First-principles data

reduced-density amorphous InGaZnO₄ (ρ = 5.24 g cm⁻³), O atom (bonded to 1 In, 1 Ga and 2 Zn at 1.83 to 2.17 Å), melt-quench model no. 2, without defects
functional: r2SCAN
remark: such values missed their lab check; a learned potential made the glass; the sign means little, as η is near 1
quadrupole coupling C_Q of ¹⁷O: 3.17 MHz
field-gradient asymmetry η: 0.93